First-principles data

[r2SCAN+rVV10] B2 europium selenide: plasma energy ħω_p = 1.26 eV, Fermi-surface rms average of vF = 2.65 ×10⁵ m/s, electrical resistivity times electron MFP = 90.7 ×10⁻¹⁶ Ω m², spin polarization of the current = 100 %
[DFT (r2SCAN)] LaCuAuGa₂ (Imm2, orthorhombic): plasma energy ħω_p = 4.93 eV, Fermi-surface rms average of vF = 5.66 ×10⁵ m/s, electrical resistivity times electron MFP = 12.7 ×10⁻¹⁶ Ω m², min. plasma freq. = 4.47 eV, maximum Drude plasma frequency = 5.30 eV, resistivity × MFP along the best axis = 11.2 ×10⁻¹⁶ Ω m²
[DFT (r2SCAN)] Cs₂ScU₃O₁₂ (R-3m, rhombohedral): plasma energy ħω_p = 1.10 eV, Fermi-surface rms average of vF = 1.50 ×10⁵ m/s, electrical resistivity times electron MFP = 66.1 ×10⁻¹⁶ Ω m², min. plasma freq. = 0.85 eV, maximum Drude plasma frequency = 1.48 eV, resistivity × MFP along the best axis = 40.3 ×10⁻¹⁶ Ω m²
[r2SCAN+rVV10] V₄SiTe₈ (F-43m, cubic): plasma energy ħω_p = 1.23 eV, Fermi-surface rms average of vF = 1.34 ×10⁵ m/s, electrical resistivity times electron MFP = 90.4 ×10⁻¹⁶ Ω m², spin polarization of the current = -68 %
[r2SCAN+U+rVV10] AgNiF₂ (R-3m, rhombohedral): plasma energy ħω_p = 4.15 eV, Fermi-surface rms average of vF = 11.9 ×10⁵ m/s, electrical resistivity times electron MFP = 33.8 ×10⁻¹⁶ Ω m², min. plasma freq. = 0.17 eV, maximum Drude plasma frequency = 5.08 eV, resistivity × MFP along the best axis = 22.5 ×10⁻¹⁶ Ω m²
[DFT (r2SCAN)] LaIrAuGe2 (P4/nmm): plasma energy ħω_p = 4.72 eV, Fermi-surface rms average of vF = 5.90 ×10⁵ m/s, electrical resistivity times electron MFP = 13.7 ×10⁻¹⁶ Ω m², min. plasma freq. = 3.46 eV, maximum Drude plasma frequency = 5.23 eV, resistivity × MFP along the best axis = 11.6 ×10⁻¹⁶ Ω m²
[DFT (r2SCAN)] Cu₄Zn (I4/m, tetragonal): plasma energy ħω_p = 9.34 eV, Fermi-surface rms average of vF = 12.0 ×10⁵ m/s, electrical resistivity times electron MFP = 6.81 ×10⁻¹⁶ Ω m², min. plasma freq. = 9.31 eV, maximum Drude plasma frequency = 9.35 eV, resistivity × MFP along the best axis = 6.80 ×10⁻¹⁶ Ω m²
[DFT (r2SCAN)] Ti₄AuC₂P (P-6m2, hexagonal): plasma energy ħω_p = 3.24 eV, Fermi-surface rms average of vF = 2.85 ×10⁵ m/s, electrical resistivity times electron MFP = 14.5 ×10⁻¹⁶ Ω m², min. plasma freq. = 1.74 eV, maximum Drude plasma frequency = 3.77 eV, resistivity × MFP along the best axis = 11.0 ×10⁻¹⁶ Ω m²
[DFT (r2SCAN)] La₃Ni₇Si₄ (C2/m, monoclinic): plasma energy ħω_p = 2.66 eV, Fermi-surface rms average of vF = 2.39 ×10⁵ m/s, electrical resistivity times electron MFP = 18.5 ×10⁻¹⁶ Ω m², min. plasma freq. = 2.15 eV, maximum Drude plasma frequency = 3.02 eV, resistivity × MFP along the best axis = 15.9 ×10⁻¹⁶ Ω m²
[DFT (r2SCAN)] inverse Heusler Fe₂RhSi: plasma energy ħω_p = 4.87 eV, Fermi-surface rms average of vF = 5.46 ×10⁵ m/s, electrical resistivity times electron MFP = 13.2 ×10⁻¹⁶ Ω m², spin polarization of the current = 92 %
[r2SCAN+rVV10] La3RhBi (Cmcm): plasma energy ħω_p = 2.30 eV, Fermi-surface rms average of vF = 2.63 ×10⁵ m/s, electrical resistivity times electron MFP = 26.9 ×10⁻¹⁶ Ω m², min. plasma freq. = 2.15 eV, maximum Drude plasma frequency = 2.52 eV, resistivity × MFP along the best axis = 22.8 ×10⁻¹⁶ Ω m²
[DFT (r2SCAN)] V₅Cr₄Zn (P4/mmm, tetragonal): plasma energy ħω_p = 3.71 eV, Fermi-surface rms average of vF = 2.82 ×10⁵ m/s, electrical resistivity times electron MFP = 11.1 ×10⁻¹⁶ Ω m², min. plasma freq. = 1.66 eV, maximum Drude plasma frequency = 4.39 eV, resistivity × MFP along the best axis = 7.99 ×10⁻¹⁶ Ω m²
[DFT (r2SCAN)] La₂Pd₄InAl (P-3m1, trigonal): plasma energy ħω_p = 4.71 eV, Fermi-surface rms average of vF = 6.19 ×10⁵ m/s, electrical resistivity times electron MFP = 14.5 ×10⁻¹⁶ Ω m², min. plasma freq. = 3.24 eV, maximum Drude plasma frequency = 5.29 eV, resistivity × MFP along the best axis = 11.9 ×10⁻¹⁶ Ω m²
[DFT (r2SCAN)] MgNbPd₆ (P4/mmm, tetragonal): plasma energy ħω_p = 3.38 eV, Fermi-surface rms average of vF = 4.22 ×10⁵ m/s, electrical resistivity times electron MFP = 21.5 ×10⁻¹⁶ Ω m², min. plasma freq. = 2.33 eV, maximum Drude plasma frequency = 3.80 eV, resistivity × MFP along the best axis = 18.0 ×10⁻¹⁶ Ω m²
[DFT (r2SCAN)] CaTaRu₂ (P4/mmm, tetragonal): plasma energy ħω_p = 5.23 eV, Fermi-surface rms average of vF = 6.76 ×10⁵ m/s, electrical resistivity times electron MFP = 12.5 ×10⁻¹⁶ Ω m², min. plasma freq. = 4.67 eV, maximum Drude plasma frequency = 5.49 eV, resistivity × MFP along the best axis = 11.7 ×10⁻¹⁶ Ω m²
[DFT (r2SCAN)] FePt2Cu (I4/mmm): plasma energy ħω_p = 6.23 eV, Fermi-surface rms average of vF = 7.13 ×10⁵ m/s, electrical resistivity times electron MFP = 10.2 ×10⁻¹⁶ Ω m², min. plasma freq. = 5.84 eV, maximum Drude plasma frequency = 6.97 eV, resistivity × MFP along the best axis = 7.77 ×10⁻¹⁶ Ω m²